Computed values

When a Se_Si-Se_Si pair in Si (net spin 0 μB at charge +2 and 1 μB at charge +1) is calculated with HISS (remark: such barriers missed their lab check, and real ones can be far lower), the Marcus activation energy for electron capture by the defect in charge state +2 is 1.41 eV.
When a Be_C center in 4H-SiC (on the quasi-cubic site of C, net spin 2 μB at charge 0 and 1 μB at charge -1) is calculated with HISS (remark: the same atoms are lower as another defect; the spin is unsure; such barriers missed their lab check, and real ones can be far lower), the Marcus activation energy for electron capture by the defect in charge state 0 is 0.79 eV and the Marcus activation energy for hole capture by the defect in charge state -1 is 1.17 eV.
When a v_O-F_O pair in m-HfO2 (on the O site with 3 Hf neighbours at a mean 2.08 Å and the O site with 3 Hf neighbours at a mean 2.08 Å, net spin 0 μB at charge +3 and 1 μB at charge +2) is calculated with r2SCAN (remark: the pair isn't bound at some charges; such barriers missed their lab check, and real ones can be far lower), the Marcus activation energy for electron capture by the defect in charge state +3 is 0.09 eV.